Computed values

HSE06 run on Ru2Co3Ni in P3m1, (11-20) surface, 7.8 Å film (remark: doubtful: the cells may be in different spin or electronic states, so their differences needn't come from the stated change) finished: magnetic moment = 1.30 μ_B/atom
HSE06 run on EuNiSi2 (europium nickel silicide) in #63 (remark: not the ground state) finished: magnetic moment = 1.74 μ_B/atom